{"formula": "a-InGaZnO (In:Ga:Zn = 4:2:3)", "case": "O atom (neighbours Ga at 1.82 Å (which has 4 O), In at 2.06 Å (5 O), In at 2.15 Å (5 O)), melt-quench model no. 4, without defects, 1 eV smearing, energy calibration from the experimental ZnO peak position", "xc": "LAK with a full core hole on r2SCAN geometries", "remark": "such values missed their lab check; a learned potential made the glass", "onset of the O K-edge absorption (where the cross-section reaches 0.25 Mb) [eV]": 531.74, "centroid of the O K-edge absorption (over 528 to 548 eV) [eV]": 538.80, "peak energy of the O K-edge absorption (1st of 5 peaks) [eV]": 533.2, "peak energy of the O K-edge absorption (2nd of 5 peaks) [eV]": 536.4, "peak energy of the O K-edge absorption (3rd of 5 peaks) [eV]": 538.3, "peak energy of the O K-edge absorption (4th of 5 peaks) [eV]": 541.9}
{"formula": "one Cl atom replacing one O atom in a-InGaZnO4 at a reduced density of 4.75 g/cm³", "case": "average over sites", "xc": "HSE06 (relaxed in HSE06)", "remark": "a learned potential made the glass; not checked against measurements; the sites that gave a value needn't be typical", "reaction energy of filling the O vacancy (negative if favourable) (from ½Cl2, charge 0 when empty and +1 when filled, Fermi level at the conduction band minimum) [eV]": -1.68, "reaction energy of filling the O vacancy (negative if favourable) (from ½Cl2, charge +2 when empty and +1 when filled, Fermi level at the conduction band minimum) [eV]": -2.59}
{"formula": "bare (0001) face of ruthenium", "case": "(cyclopentadienyl)tris(dimethylamido)hafnium adsorbed on a full inhibitor layer of 2,2,6,6-tetramethyl-3,5-heptanedione (enol) (bound by Hthd → C11H19O2* + ½ H2; 1.9 per nm²), 10 Pa gas pressure, 1.57 nm² cell", "xc": "transition-state theory on optB88-vdW//r2SCAN+rVV10", "remark": "not checked against measurements; with estimated vibrations", "log10 of the equilibrium fractional coverage by the intact molecule, ignoring reactions (250 °C)": -7.7}
{"formula": "NbSi2", "sg": "P6222", "case": "free-standing 0.66 nm thick (0001) film, 3 atomic layers, 300 K, current along [11-20]", "xc": "PBEsol on rescaled r2SCAN geometries", "remark": "not checked against measurements", "ballistic conductance per width (Fermi level shifted by -0.2 eV) [G₀/nm]": 5.57, "ballistic conductance per width (Fermi level shifted by -0.1 eV) [G₀/nm]": 4.62, "ballistic conductance per width (Fermi level shifted by +0.1 eV) [G₀/nm]": 5.27, "ballistic conductance per width (Fermi level shifted by +0.2 eV) [G₀/nm]": 5.38}
{"formula": "AlCl3 on unpassivated Cu2O(111)", "case": "molecular adsorbate, areal density 0.81 nm⁻²", "xc": "ωB97M-V//r2SCAN+rVV10", "remark": "not checked against measurements; distant slab atoms move, so it may depend on the cell's size; the surface is metastable, as it has a lower form", "adsorption energy (against half a free Al2Cl6 molecule) [eV]": -3.21}
{"formula": "Ru(EtCp)2 adsorbed on fluorinated monoclinic ZrO2(-111), with 18.0 F per nm²", "case": "molecular adsorbate, areal density 0.75 nm⁻²", "xc": "r2SCAN+rVV10", "remark": "the surface is metastable, as it has a lower form", "shortest nonbonded distance from adsorbate C to surface Zr [Å]": 3.60, "largest change in C-C bond length on adsorption [Å]": 0.012}
{"formula": "elementary step CH3C(O)CHC(CH2)O* → CH3CCHC(CH2)O* + O* at the Ni/Si-terminated (111) surface of NiSi", "xc": "optB88-vdW//rev-vdW-DF2", "remark": "the same calculation in rev-vdW-DF2 missed its lab check; the barrier may be far too high, as the path may not begin at the reactant's lowest pose", "activation barrier from the adsorbed reactant [eV]": 0.73}
{"formula": "amorphous SiO2 with an areal OH density of 4.1 groups/nm²", "case": "reaction O-SiH(NMe2)2* → O-SiH2(NMe2)* + MeN=CH2 (β-hydride elimination; following O-H* + SiH(NMe2)3 → O-SiH(NMe2)2* + HNMe2; the grafted Si is bonded to one O of the surface), 1.45 nm² supercell", "xc": "ωB97M-V//r2SCAN+rVV10", "remark": "not checked against measurements; one patch of a glass that a learned potential made", "reaction energy (to the separated products) [eV]": 2.27, "reaction energy (to the separated products, at the best site found) [eV]": 2.11, "reaction energy (to the adsorbed products, before desorption) [eV]": 1.53, "desorption energy of the gaseous product [eV]": 0.74}
{"formula": "O-loss channel forming LaBr⁻ in DEA to gaseous LaOBr", "xc": "CCSD(T)//ωB97X-D3(BJ)", "remark": "not checked against measurements", "thermochemical threshold energy at 0 K [eV]": 6.65}
{"formula": "(1 1 0) APB (R = 1/2[1 -1 1]) in CsCl-type ScAl", "xc": "PBEsol", "remark": "not checked against measurements", "antiphase boundary energy [J/m²]": 0.408}
{"formula": "bare C54 TiSi2(001) surface", "case": "reaction Mo(MeCp)(CO)2(NO) → O* + C8H7MoNO2* (Mo(MeCp)(CO)2(NO) = dicarbonyl(methylcyclopentadienyl)(nitrosyl)molybdenum), surface cell area 1.57 nm²", "xc": "r2SCAN+rVV10", "remark": "not checked against measurements; other bonds change too; the slab has a lower form", "reaction energy (from the separated reactants to the adsorbed products, with the surface annealed) [eV]": -7.33}
{"formula": "Mo(EtCp)2 adsorbed on Mo(110)", "xc": "RPBE//rev-vdW-DF2", "remark": "the same calculation in rev-vdW-DF2 missed its lab check", "formation energy (against Mo(s), CH4(g) and H2(g)) [eV]": 14.97}
{"formula": "vacant O site in amorphous In–Ga–Zn oxide (In:Ga:Zn = 5:1:6)", "case": "realization no. 6 of the 162-atom cell", "xc": "DD-PBE0 + transition-state theory with r2SCAN prefactors", "remark": "a learned potential made the glass; not checked against measurements", "activation energy of the defect's diffusivity (charge +2, 100 to 400 °C) [eV]": 0.86, "log10 of the diffusivity's Arrhenius prefactor in cm²/s (charge +2, 100 to 400 °C)": -1.8}
{"formula": "initially bare Si0.5Ge0.5(100), with buckled dimers (p(2×2)), after adsorbing 0.8 HCl per nm²", "case": "1.23 nm² supercell", "xc": "r2SCAN+rVV10", "remark": "one random arrangement of the alloy; this method missed its lab check on level shifts", "shift of the vacuum level from the unmodified surface (against the potential deep in the slab) [eV]": 0.09}
{"formula": "Co(CO)(NO) on the mixed cobalt/silicon-terminated CoSi (100) surface", "xc": "rev-vdW-DF2", "shortest bond from adsorbate Co to surface Si [Å]": 2.20, "shortest bond from adsorbate Co to surface Co [Å]": 2.40, "shortest bond from adsorbate N to surface Co [Å]": 1.81, "Co-C bond length within the adsorbate [Å]": 1.77, "C-O bond length within the adsorbate [Å]": 1.15, "Co-N bond length within the adsorbate [Å]": 1.79}
{"formula": "gas-phase dissociative ionization e⁻ + PhNO2 → Ph⁺ + NO2 + 2 e⁻", "case": "parent molecule: nitrobenzene", "xc": "B2GP-PLYP-D3(BJ)//ωB97X-D3(BJ)", "remark": "this method's mean absolute error is over its lab check's limit", "thermochemical threshold energy at 0 K [eV]": 11.23}
{"formula": "C/O co-substituted wurtzite-type Al0.75Sc0.25N with anion fractions x_C = 2.08% and x_O = 2.08%", "case": "relaxed lattice parameters and positions (zero stress), one Al36Sc12CN46O SQS, no configurational averaging", "xc": "r2SCAN+rVV10", "remark": "not checked against measurements", "lattice constant a [Å]": 3.229, "lattice constant c [Å]": 4.971}
{"formula": "substrate-free Hf0.5Zr0.5O2 film 8 cation layers thick, cut parallel to the (110) plane of the monoclinic P21/c crystal", "case": "ordering: alternating Hf/Zr planes, surface substitution: O → NH, 3 per face per cell, cell area: 38 Å²", "xc": "r2SCAN+rVV10", "remark": "the same calculation in HSE06 missed its lab check; sensitive to the arrangement of H; the k-mesh can miss a band edge", "ionisation energy (from the bulk band edge, mean of both faces) [eV]": 5.41}
{"formula": "a-In-Zn-O (cation ratio In:Zn = 1:2)", "case": "Zn atom (neighbours O at 1.91, 1.92 and 2.10 Å; nearest metal Zn at 2.78 Å; 1.91 Å from the defect) at an O vacancy (charge +1; the missing O was bonded to 1 In and 2 Zn; nearest metals Zn at 1.9 Å, Zn at 1.9 Å, In at 2.1 Å, Zn at 3.3 Å and Zn at 3.4 Å)", "xc": "r2SCAN", "remark": "not checked against measurements; a learned potential made the glass; the isotropic part lacks core polarization; this form is never the stable one in HSE06", "isotropic ⁶⁷Zn hyperfine coupling [MHz]": 126, "principal ⁶⁷Zn hyperfine value (smallest in size) [MHz]": 119, "principal ⁶⁷Zn hyperfine value (middle in size) [MHz]": 121, "principal ⁶⁷Zn hyperfine value (largest in size) [MHz]": 138}
{"formula": "beta-Si3N4", "case": "Mg(Si)–v(N) center, charge 0, spin 1/2, on the N site with 3 Si at a mean 1.73 Å, about Cs symmetry, nucleus: Mg with 3 N at 1.93 to 1.94 Å, part of the defect, 3.2 Å from the atom with the most spin", "xc": "r2SCAN on HSE06 geometries", "remark": "this charge is never the stable one", "quadrupole coupling eQVzz/h of ²⁵Mg [MHz]": 22.8, "net spin on the atom (in its Voronoi cell) [electrons]": 0.113}
{"formula": "baddeleyite-type HfO2", "case": "Ti(i) defect, charge +1, spin 1/2, about Ci symmetry, nucleus: O with 1 Ti at 2.02 Å and 3 Hf at 2.15 to 2.17 Å, 2.02 Å from the atom with the most spin, mean of 2 alike", "xc": "r2SCAN on HSE06 geometries", "quadrupole coupling eQVzz/h of ¹⁷O [MHz]": 1.05, "net spin on the atom (in its Voronoi cell) [electrons]": 0.037}
{"formula": "amorphous In-Ga-Zn oxide (In:Ga:Zn = 4:1:1)", "case": "O atom (bonded to 3 In; 1.62 Å from the defect) at an O vacancy holding two H (charge +2; as one H on metal and a hydroxyl; the missing O was bonded to 3 In and 1 Zn; nearest metals Zn at 1.9 Å, In at 2.1 Å, In at 2.2 Å, In at 2.4 Å and In at 3.6 Å)", "xc": "r2SCAN", "remark": "such values missed their lab check; a learned potential made the glass", "quadrupole coupling C_Q of ¹⁷O [MHz]": 1.34, "field-gradient asymmetry η": 0.87}
{"formula": "diamond cubic Si", "sg": "Fd-3m", "case": "B(Si)–Si(i) center, charge 0, spin 1/2, about Cs symmetry, nucleus: Si with 1 B at 2.02 Å and 3 Si at 2.35 to 2.38 Å, 2.02 Å from the atom with the most spin", "xc": "HSE06", "remark": "this charge is never the stable one; the isotropic part lacks core polarization", "isotropic ²⁹Si hyperfine coupling a [MHz]": -20.7, "axial ²⁹Si hyperfine coupling b (A∥ = a + 2b) [MHz]": -0.88}
{"formula": "ZB GaAs", "case": "gallium monovacancy (V_Ga), q = -3", "xc": "HSE06", "remark": "from a small supercell, whose images affect the defect strongly; a lower structure may have been missed; this charge state may not be the stable one", "distance from the vacant site to As (the 4 nearest As) [Å]": 2.19}
{"formula": "bare (110) face of tungsten", "case": "reaction [C7H7N]H* + Hf(NMe2)4 → [C7H7N]Hf(NMe2)3* + HNMe2 (Hf(NMe2)4 = tetrakis(dimethylamido)hafnium) at a full inhibitor layer of p-toluidine (bound by toluidine → C7H8N* + ½ H2; 2.0 per nm²), 10 Pa gas pressure, 1.48 nm² cell", "xc": "transition-state theory on rev-vdW-DF2//r2SCAN+rVV10", "remark": "not checked against measurements; with estimated vibrations", "log10 of the net rate per site in s⁻¹, ignoring competing reactions (150 °C)": -3.7, "log10 of the net rate per site in s⁻¹, ignoring competing reactions (250 °C)": -4.3, "log10 of the net rate per site in s⁻¹, ignoring competing reactions (350 °C)": -4.7}
{"formula": "clean (110)-oriented RuAl surface", "case": "C atom (in CH3; bonded to 3 H, and to 2 Ru of the surface) of reacted SiMe3Cl (split into C2H6Si (on Ru), CH3 (on Ru) and Cl (on Al and Ru)), areal coverage of 1.00 per square nanometer", "xc": "r2SCAN ΔSCF on r2SCAN+rVV10 geometries", "remark": "not checked against measurements; other products may be lower", "core-level C 1s binding-energy shift (relative to C bonded to 3 H and Si in gaseous SiMe3Cl, after adding the adsorbate-free surface's work function) [eV]": -1.58, "initial-state part of the C 1s shift (relative to C bonded to 3 H and Si in gaseous SiMe3Cl, after adding the adsorbate-free surface's work function) [eV]": 1.67, "final-state (screening) part of the C 1s shift (relative to C bonded to 3 H and Si in gaseous SiMe3Cl, after adding the adsorbate-free surface's work function) [eV]": -3.25}
{"formula": "the reaction CH2CCH2* → CH2CCH* + H* on Ir(111)", "xc": "rev-vdW-DF2", "remark": "not checked against measurements", "reaction energy (each species adsorbed separately) [eV]": -0.16}
{"formula": "clean CoSi2(111) with the surface stacking sequence Si/Co/Si", "case": "C atom (bonded to 2 H and 2 C) of intact adsorbed CpH, areal coverage of 0.91 per square nanometer", "xc": "PBEsol ΔSCF on r2SCAN+rVV10 geometries", "remark": "its lab check passed, but had no case like this", "core-level C 1s binding energy (from the Fermi level, calibrated to one measured line) [eV]": 284.41}
{"formula": "sapphire (Al2O3)", "case": "C(Al)–N(O) center, charge +1, spin 1/2, about C1 symmetry, nucleus: O with 1 C at 1.31 Å and 2 Al at 2.02 to 2.21 Å, 2.3 Å from the atom with the most spin", "xc": "HSE06", "remark": "this charge is never the stable one", "principal ¹⁷O hyperfine value (smallest in size) [MHz]": 3.45, "principal ¹⁷O hyperfine value (middle in size) [MHz]": 3.89, "principal ¹⁷O hyperfine value (largest in size) [MHz]": -17.8, "core-polarization part of the isotropic ¹⁷O hyperfine coupling [MHz]": 5.60}
{"formula": "gaseous HNsBu2⁺", "case": "doublet, cation of: di-sec-butylamine", "xc": "ωB97X-D3(BJ)", "highest Hirshfeld spin population on one CH3 group": 0.08, "Hirshfeld spin population on each CH2 group": 0.02, "lowest Hirshfeld spin population on one CH group": 0.05, "highest Hirshfeld spin population on one CH group": 0.06, "Hirshfeld spin population on the NH group": 0.68}
{"formula": "disordered RuO2 adlayer on Ru(0001) with surface OH coverage of 3.8 per nm² (model of native RuOx on Ru)", "case": "full inhibitor layer of acetylacetone (enol) (bound by Hacac + OH* → C5H7O2* + H2O), in-plane cell area 1.57 nm², areal density of 2.5 molecules/nm²", "xc": "rev-vdW-DF2//r2SCAN+rVV10", "remark": "r2SCAN+rVV10 missed its lab check on layers' densities and losses; its electronic state is in doubt; one patch of a glass that a learned potential made; sensitive to the site", "mean reaction energy per molecule [eV]": -0.36, "reaction energy of putting back the most weakly held molecule [eV]": 0.10}
{"formula": "YGa6", "sg": "P4/nbm", "case": "geometry optimized at the r²SCAN level", "xc": "r2SCAN with spin–orbit coupling", "product ρλ of resistivity and mean free path (constant mean free path, along a) [×10⁻¹⁶ Ω m²]": 20.7, "product ρλ of resistivity and mean free path (constant mean free path, along c) [×10⁻¹⁶ Ω m²]": 52.4, "product ρλ of resistivity and mean free path (constant mean free path, from the conductivity's mean over directions) [×10⁻¹⁶ Ω m²]": 25.9}